Calculations on H2 adsorbed on a full inhibitor layer of acetylacetone (enol) (bound by Hacac + OH* → C5H7O2* + H2O; 3.3 per nm²) on amorphous HfO2 with 6.7 OH per nm² (1.19 nm² cell, gas at 10 Pa) with transition-state theory on rev-vdW-DF2//r2SCAN+rVV10 (remark: r2SCAN+rVV10 missed its lab check on layers' densities and losses; one patch of a glass that a learned potential made) yield a log10(equilibrium coverage) of the molecularly adsorbed species at 250 °C, as a fraction of sites and with reactions neglected of -8.3.
With r2SCAN + transition-state theory, we obtain for oxygen vacancy in 1:1:4 amorphous In-Ga-Zn oxide (In:Ga:Zn cation ratio) (156-atom supercell, sample 2) (remark: a learned potential made the glass; not checked against measurements; corrected for the glass's own relaxation) a log10 of the defect diffusion coefficient in cm²/s for charge state +2 at 100 °C of -17.1, a log10 of the defect diffusion coefficient in cm²/s for charge state +2 at 200 °C of -13.4, a log10 of the defect diffusion coefficient in cm²/s for charge state +2 at 300 °C of -10.9 and a log10 of the defect diffusion coefficient in cm²/s for charge state +2 at 400 °C of -9.3.